According to PBEsol, CoGe2Zr3 (100) (space group #62) (10.6 Å slab) has a surface energy σ of 1.81 J/m2.